{"compound": "amorphous phase of InGaZnO4 (270 K/ps quench)", "system": "O atom (bonded to 1 Ga and 3 Zn; 2.84 Å from the defect) at interstitial H (charge +1; as a hydroxyl; nearest metals Ga at 2.3 Å, In at 2.5 Å, Ga at 2.5 Å, Zn at 2.6 Å and Ga at 2.7 Å)", "method": "r2SCAN", "remark": "such values missed their lab check; a learned potential made the glass", "nuclear quadrupole coupling constant C_Q of ¹⁷O [MHz]": -3.18, "electric field gradient asymmetry parameter": 0.77}